{"compound": "HfWO5", "space_group": "Pm", "method": "WC", "V/N [Å^3/atom]": 13.6}
{"compound": "ordered TiNb₀.₅Ta₀.₅Al₄", "space_group": "Cm, monoclinic", "method": "GGA-PBEsol", "V/N [Å^3/atom]": 15.7}